Calculated properties

- CdI2-type nickel(IV) oxide, strained +3.38% in shear between [11-20] and [1-100]: r²SCAN+rVV10 (remark: doubtful) hole mass (harmonic mean over directions) 2.705 m_e
- GeSc2HfO6 (space group P-6m2): PBEsol volume 12.4 Å³/atom
- Sn4AtI7 (space group Cm): optB86b-vdW hole mass (harmonic mean over directions) 0.826 m_e
- Ta3NbSi2 (space group Cmcm): PBEsol density of states within about 0.4 eV of the Fermi level 0.616 states/eV per atom
- Cd3Mg3SSe5 (space group P3m1): GW (G₀W₀@PBE) theoretical smallest direct gap 2.264 eV
- monoclinic BaBiO3 (space group C2/m), +3% uniaxial strain along [001], other dimensions held: HSE06 theoretical band gap 0.94 eV
- Nb3RuMo4 (space group P4/mmm): PBEsol bulk modulus 245 GPa
- MnCu14Ge (space group P4/mmm): r²SCAN volume 11.9 Å³/atom